Calculated properties

Task: estimate the DFT (r2SCAN) result for Ru2O2F5 (space group No. 2).
Answer: largest atomic moment 1.05 μB and magnetisation 0.00 T

Q: What does r2SCAN+U give for Ca4Ni3Sc(P2O7)4 (space group No. 1) (remark: the magnetic order is undecided)?
A: The largest atomic moment is 1.74 μB, the magnetisation is 0.07 T and the lead of parallel spins over the best other order is -1 meV per magnetic atom.

Task: estimate the r2SCAN+U result for PbCuV2O8 (space group C2/m).
Answer: largest atomic moment 0.70 μB, magnetisation 0.00 T and lead of parallel spins over the best other order -4 meV per magnetic atom

Task: estimate the DFT (r2SCAN) result for TcSi23O48 (space group No. 5) (remark: the magnetic order is undecided).
Answer: largest atomic moment 1.50 μB, magnetisation 0.04 T and lead of parallel spins over the best other order 0.0 meV per magnetic atom